Calculated properties

[rev-vdW-DF2] a parallel bilayer of CdI2-type PbCl2 on InSe in AbbA BcA stacking, sites lettered from the bottom, anions in capitals, strained to a common lattice (remark: not checked against measurements; sensitive to the choice of valence shells): interlayer gap Δz between the interfacial atomic planes = 2.980 Å
[r2SCAN + a Boltzmann size-effect model] beta-lithium aluminide, Fuchs–Sondheimer p = 0, no grain-boundary scattering, averaged over orientations (remark: not checked against measurements; its bulk resistivity comes from a calculation that missed its lab check): thin-film resistivity at 295 K and 5 nm thickness = 81.2 uOhm cm, thin-film resistivity at 295 K and 10 nm thickness = 61.1 uOhm cm, thin-film resistivity at 295 K and 20 nm thickness = 49.9 uOhm cm, thin-film resistivity at 295 K and 50 nm thickness = 42.8 uOhm cm
[LAK on r2SCAN geometries] a-InGaZnO₄ (low density, 4.75 g/cc), Ga atom (bonded to 4 O; 2.91 Å from the defect) at an O vacancy holding one H (charge -1; as H on metal; the missing O was bonded to 1 In, 2 Ga and 1 Zn; nearest metals Ga at 1.9 Å, Ga at 2.2 Å, In at 2.3 Å, Ga at 2.9 Å and Zn at 3.0 Å) (remark: such values missed their lab check; a learned potential made the glass; metals trap two of the electrons, and in HSE06 such forms are almost never as stable as charge +1): ⁷¹Ga quadrupole coupling constant (C_Q) = -14.2 MHz
[r2SCAN+rVV10] bare Co(0001) slab, reaction Hf(NO3)4 → HfN4O12* (with its ring open), surface cell area 0.84 nm²: transition-state Bader charge of the reacting O atom = -0.88 e, transition-state Bader charge of the reacting N atom = 0.35 e
[hybrid DFT (HSE06)] alpha-quartz silica in P3₂21, no. 154, nitrogen atom occupying an oxygen lattice site, spin magnetic moments of 1 and 0 μB in charge states 0 and -1, respectively: mass-weighted lattice relaxation ΔQ between the 0 and -1 charge states = 1.68 amu^½ Å, maximum atomic displacement between charge states 0 and -1 = 0.14 Å
[PBEsol ΔSCF on r2SCAN+rVV10 geometries] Si0.5Ge0.5(100)-(2×1), with one H on each dimer atom, C atom (in C6H18HfN3; bonded to 3 H and N; one of 6 alike) of the adsorbed product of the step Si-H* + Hf(NMe2)4 → Si-Hf(NMe2)3* + HNMe2, coverage 0.82 per nm² (remark: its lab check passed, but had no case like this; one random arrangement of the alloy; the product may have lower forms): BE(C 1s) relative to E_vac of the surface prior to adsorption (single-line experimental calibration) = 290.76 eV
[DFT (r2SCAN)] Zn and Si co-doped wurtzite GaN (8.33% and 8.33% of cation sites, respectively), 0 GPa, Ga₄₀Zn₄Si₄N₄₈ quasirandom supercell, single configuration (remark: the same calculation in r2SCAN+rVV10 missed its lab check): high-frequency relative permittivity ε∞ perpendicular to c = 5.34, high-frequency dielectric constant parallel to the c axis = 5.53
[r2SCAN+rVV10] polar orthorhombic (Pca21) ZrO₂ with Ge on 6.25% of the cation sites, (111) film, biaxial strain ε = -1%, one quasi-random cation arrangement in a Zr₃₀Ge₂O₆₄ cell: crystal density = 6.062 g/cm^3, effective polar vibrational mode frequency = 297 1/cm
[DFT (r2SCAN)] non-crystalline In-Ga oxide of metal composition In:Ga = 3:1, O atom (bonded to 3 In; 2.73 Å from the defect) at an O vacancy holding two H (charge +2; as one H on metal and a hydroxyl; the missing O was bonded to 3 In; nearest metals In at 1.8 Å, In at 2.2 Å, In at 2.3 Å, In at 3.7 Å and In at 3.7 Å) (remark: not checked against measurements; a learned potential made the glass; without the cell's charged background, about 0.2 eV higher per unit of positive charge; with the core hole its sign may differ): initial-state O 1s core-level shift (CLS) from the mean O binding energy in the defect-free film = 0.16 eV, initial-state O 1s core-level shift (CLS) from the same atom's binding energy in the pristine structure = 0.33 eV
[r2SCAN ΔSCF on r2SCAN+rVV10 geometries] p(2×1)-O/Mo(110) (0.5 ML, threefold hollow), surface Mo atom (bonded to O and 10 Mo, and to Br of the adsorbate; 1.1 Å below the adsorbate-free surface's top heavy atom) beside reacted HBr (split into Br (on Mo) and H (on Mo)), surface coverage 0.89 nm⁻² (remark: other products may be lower): Mo 3d5/2 XPS peak position on a Fermi-referenced binding-energy scale calibrated with one measured line = 228.10 eV, Mo 3d5/2 chemical shift referenced to the substrate's own Mo 3d5/2 line = 0.20 eV, Mo 3d5/2 CLS in the initial-state approximation, relative to the substrate peak = 0.34 eV, core-hole screening contribution to the Mo 3d5/2 BE shift relative to the substrate signal = -0.14 eV
[r2SCAN+rVV10] free-standing (101) slab of polar orthorhombic (Pca21) ZrO₂ with 8 cation layers, polarization along c, 2 F⁻ adsorbed on the positive surface and 2 O replaced by F on the negative surface per 37 Å² cell (remark: not checked against measurements): avg. bond length (cation layer no. 1 from the +P surface) = 2.026 Å, avg. bond length (cation layer no. 2 from the +P surface) = 2.145 Å, avg. bond length (cation layer no. 3 from the +P surface) = 2.176 Å, avg. bond length (cation layer no. 4 from the +P surface) = 2.164 Å, avg. bond length (cation layer no. 5 from the +P surface) = 2.156 Å, avg. bond length (cation layer no. 6 from the +P surface) = 2.167 Å
[HISS] monoclinic hafnium oxide, strontium atom occupying a hafnium lattice site, spin magnetic moments of 1 and 0 μB in charge states -1 and -2, respectively (remark: one charge is never the lowest (negative U); such barriers missed their lab check, and real ones can be far lower): classical barrier for electron capture at charge state -1 (configuration-coordinate diagram) = 1.25 eV, Eb (Marcus), electron capture, q = -1 = 1.81 eV